First-principles data

harmonic transition-state theory on r2SCAN+rVV10//rev-vdW-DF2 predicts that the elementary step CH₂C* + O* → CHC* + OH* on Mo(321) (remark: the same calculation in rev-vdW-DF2 missed its lab check on barriers) has a log10 of the forward rate coefficient in s⁻¹ per surface site at 200 °C, for unit coverages of the reactants of 0.2, a log10 of the forward rate coefficient in s⁻¹ per surface site at 300 °C, for unit coverages of the reactants of 2.5, a log10 of the forward rate coefficient in s⁻¹ per surface site at 400 °C, for unit coverages of the reactants of 4.2 and a common logarithm of the rate constant of the back reaction in s⁻¹ per site, at 300 °C and unit coverages of 2.5.

harmonic transition-state theory on rev-vdW-DF2 predicts that splitting of RuH(PF₂)(PF₃)* into co-products RuH(PF₂)* and PF₃* on the (0001) face of ruthenium (remark: this method missed its lab check on barriers; an earlier saddle may be higher) has a decadic logarithm of the forward rate coefficient in s⁻¹ at 200 °C of 8.7, a decadic logarithm of the forward rate coefficient in s⁻¹ at 300 °C of 9.4, a decadic logarithm of the forward rate coefficient in s⁻¹ at 400 °C of 9.9 and a common logarithm of the rate constant of the back reaction in s⁻¹ per site, at 300 °C and unit coverages of 7.5.